crystal; functional; largest d for like polarisations at 1064 nm [pm/V]; powder's d at 1064 nm [pm/V]; phase-matched d²/n³ at 1064 nm [pm²/V²]; phase-matched effective d at 1064 nm in the best direction [pm/V]
hilgardite-1A (Ca2B5O9Cl·H2O); at 1064 nm, r2SCAN carried to HSE06's gap by Miller's rule; 1.03; 0.76; 0.17; 0.84